We ran a mean-field microkinetic model on r2SCAN+rVV10//rev-vdW-DF2 (worse than guessing on published processes) on thermal ALD of Ru on Ru(0001) from Ru(chd)(CO)3, then CH3OH (doses: 10 Pa for 2 s then 100 Pa for 10 s, with 5 s purges, chd: 1,3-cyclohexadiene) (remark: this model missed its lab check; the model has no sink for the precursor's carbon, so any that stays limits growth; no growth of Ru, with solid C favoured; that may be false, as this functional puts deposition too far uphill; not yet steady; a gap in growth may be false, as a full layer can jam in the model) and found that its net Ru deposition per ALD cycle at 400 °C is 0.00 atoms/nm².